First-principles data

surface-hydroxylated α-Al2O3(0001) with bridge-bonded OH at an areal density of 15.3 nm⁻², band of the C-C stretch of CH bonded to two C and Hf (mixed with the bend of CH bonded to two C and Hf; C-C stretch of CH3 bonded to C; the highest in wavenumber of 4 such; one mode per cell) at the reacting site after the step O-H* + Hf(MeCp)2Me(OMe) → O-Hf(MeCp)2(OMe)* + CH4, cell covering 1.4 square nanometres
functional: rev-vdW-DF2
remark: the product may have lower forms
average length of the stretching bonds: 1.419 Å

hydroxylated α-cristobalite SiO2(101) with 4.9 single silanols per nm², reaction O-La(C5H5)2* + O3 → O-La(C5H5)(C5H5O3)* (oxidant's insertion; following O-H* + LaCp3 → O-La(C5H5)2* + CpH; the grafted La is bonded to two O and two OH of the surface), cell cross-section 1.63 nm² parallel to the surface
functional: transition-state theory on HSE06-D3(BJ)//r²SCAN+rVV10
remark: not checked against measurements; one determinant describes ozone poorly; other bonds change too
log10 of the reaction rate per free site in s⁻¹ from the gas at 1 Torr and 100 °C: -0.4
log10 of the reaction rate per free site in s⁻¹ from the gas at 1 Torr and 200 °C: 0.0
log10 of the reaction rate per free site in s⁻¹ from the gas at 1 Torr and 300 °C: 0.2
log10 of the reaction rate per free site in s⁻¹ from the gas at 1 Torr and 400 °C: 0.4